Computed values

Mg3ZnO4 [Pm-3m], density: 18, kelvin: 300, masses: electron 0.3 hole 6.54 | the equilibrium of free and self-trapped holes | Fermi level relative to the VBM at room temperature 0.24 eV | native-defect charge compensation ratio 77 %